At the PBEsol on HSE06 geometries level, an O vacancy with added H (charge +3; 2.4 Å into the amorphous InGaZnO4 from the interface; nearest its centre are H at 0.0 Å, O at 1.0 Å and O at 1.9 Å) in a stack of amorphous SiO2 on amorphous InGaZnO4 (model 2) (remark: atoms' shifts narrowly missed their lab check; one small model of the interface; includes a wider rearrangement of the stack; an unsure alignment; atoms move off their sites; the passivant doesn't stay bonded at the defect) shows an initial-state contribution to the defect-induced O 1s binding-energy shift of an atom 1.0 Å from the defect's center of 1.05 eV, an initial-state contribution to the defect-induced O 1s binding-energy shift of an atom 1.9 Å from the defect's center of 0.68 eV, an initial-state contribution to the defect-induced Ga 2p binding-energy shift of an atom 2.3 Å from the defect's center of 1.14 eV, an initial-state contribution to the defect-induced O 1s binding-energy shift of an atom 2.9 Å from the defect's center of 0.37 eV, an initial-state contribution to the defect-induced In 3d binding-energy shift of an atom 3.0 Å from the defect's center of 0.49 eV and an initial-state contribution to the defect-induced Zn 2p binding-energy shift of an atom 3.0 Å from the defect's center of 0.71 eV.